Calculated properties

Within HSE06@PBE, monoclinic CaPbF4 (010) (P2_1/m, No. 11) (7.5 Å slab) is found to have an electron affinity of 1.61 eV.